DFT results

r²SCAN predicts that Ta5Mo4Mn (space group P4/mmm, #123) has a Ta 5d projected DOS at the Fermi level (states/eV per Ta atom) of 0.30, a Mo 4d projected DOS at the Fermi level (states/eV per Mo atom) of 0.53 and a Mn 3d projected DOS at the Fermi level (states/eV per Mn atom) of 0.53. r2SCAN+U predicts that Na3LiCuTeO6 (space group C2) has a magnetic moment per atom of 0.08 μ_B/atom. r²SCAN predicts that Hf2MnPd9 (space group P4/mmm, #123) has a density of states at the Fermi level of 0.30 per eV per atom. r2SCAN with spin–orbit coupling predicts that Mn (space group Cmcm, #63) has a magnetocrystalline anisotropy constant of 0.97 MJ/m³ and a magnetic anisotropy ΔE of 0.089 meV per magnetic atom. HSE06 predicts that ordered In0.5Al0.5F2 (space group I4/mcm, #140) has a calculated band-gap energy of 3.73 eV. r²SCAN predicts that Sc6Mg2O (space group Fm-3m, #225) has a logarithmic volume derivative of the magnetic moment of 2.06 and an incompressibility K of 65.3 GPa. r²SCAN predicts that MgNi3In2 (space group P6/mmm, #191) has a density of states at the Fermi level of 0.44 per eV per atom. r²SCAN gives BaMgRh (space group P4/nmm, #129) a cell volume per atom of 26.3 Å³/atom. r²SCAN gives SmCo2B2 (space group I4/mmm, #139) a ΔE_f of -0.49 eV per atom. r²SCAN predicts that MgZr2Pt2 (space group P4/mbm, #127) has a Bader volume averaged over Mg sites of 8.3 Å^3, a Bader volume averaged over Zr sites of 14.6 Å^3 and a Bader volume averaged over Pt sites of 29.7 Å^3. r²SCAN gives La2PtZn (space group Amm2) a V_zz at the Zn nucleus of 4.14 ×10²¹ V/m², a Zn-site field-gradient asymmetry parameter of 0.19, a magnitude of e²qQ/h at the Zn site of 12.2 MHz and a highest Zn NQR frequency of 3.64 MHz. r2SCAN shifted to the HSE06 gap predicts that La3In5O12 (space group Ia-3d) has an E_onset (direct absorption, α = 10/μm) of 4.49 eV, a direct absorption coefficient at 589 nm of 0.00 per μm and an ideal solar cell efficiency for a 0.5 μm thick absorber with direct absorption only of 0.2 %.